First-principles data

Task: estimate the PBEsol result for GaTaO4 (Cmmm).
Answer: lowest Γ-point phonon frequency excluding acoustic modes (imaginary reported as negative) 97.09 1/cm, mean clamped-ion dielectric constant 5.155, isotropic average of the lattice thermal conductivity tensor at 300 K 15.76 W/m-K, mean phonon thermal conductivity κph at 300 K, excluding phonon-isotope scattering 15.81 W/m-K and orientationally averaged refractive index in the long-wavelength limit 2.271

Q: What does HSE06 give for Al3CuTi2 (#166) (under biaxial strain of +1.5% in the (11-20) plane)?
A: The calculated bandgap is 0.00 eV.

Task: estimate the r²SCAN result for PbGe8Si3 (P3m1) (at 4 GPa).
Answer: unit-cell parameter a 3.953 Å, lattice constant c 19.69 Å, theoretical density 5.438 g/cm^3, ⟨dNN⟩ 2.406 Å, d_min(Ge–first shell) 2.358 Å and largest Ge–ligand distance in the first coordination shell 2.656 Å

Q: What does rVV10 give for HfSn2S4Se2 (Cm)?
A: The Voigt–Reuss–Hill shear modulus is 18.01 GPa, the Hill-averaged Young's modulus is 45.86 GPa, the max. Γ phonon freq. (computed cell) is 306.4 1/cm, the mixing energy relative to Sn3S4Se2 and Hf3S4Se2 in the Cm structure is 44.87 meV atom⁻¹ and the Voigt-Reuss-Hill Poisson ratio ν_VRH is 0.273.

Task: estimate the LDA result for Pt2SnS4Se2 (#156) (-3% uniaxial deformation along [1-100]).
Answer: calculated bandgap 0.29 eV

Q: What does PET-OMAD-S (machine-learned potential) give for In2Ag2SeTe3 (#5)?
A: The mean atomic volume is 31.6 Å^3/atom.

Task: estimate the PBEsol result for Zr3MgC (#221).
Answer: ΔEf -0.38 eV per atom

Q: What does HSE06 give for Mo4TaCN4 (#156) (remark: doubtful: it includes the strain energy of another functional's geometry)?
A: The ΔEf is -0.47 eV per atom.

Q: What does revTPSS give for Al6ZrSc2 (#191)?
A: The ΔEf is -0.48 eV per atom.

Task: estimate the r²SCAN result for RbHS (Cmcm) (at 3 GPa, started as Ama2).
Answer: relative enthalpy ΔH vs. the Cmcm polymorph 0.000 meV atom⁻¹

Q: What does SevenNet-l3i5 (machine-learned potential) give for CsNaZn2Sb2 (P-3m1)?
A: The ΔEf is -0.39 eV per atom.

Task: estimate the PET-OMat-S (machine-learned potential) result for Ta2GeC (#160).
Answer: lowest Γ-point phonon frequency excluding acoustic modes (imaginary reported as negative) 127.2 1/cm

Task: estimate the r²SCAN result for ScCsGeBr6 (#149) (applied [11-20]–[0001] shear of +4.5%).
Answer: energy relative to the unstrained structure 1.170 meV atom⁻¹ and σ_shear 0.200 GPa

Q: What does N12 give for AlGaCuHf (#47)?
A: The ΔEf is -0.41 eV per atom.

Q: What does r²SCAN give for BiCoTi (#216)?
A: The ΔEf is -0.29 eV per atom.

Q: What does PBEsol give for Sc2O2Se (#164) (-3% uniaxial deformation along [0001]) (remark: without LO-TO splitting)?
A: The ω_max(Γ) is 511 1/cm.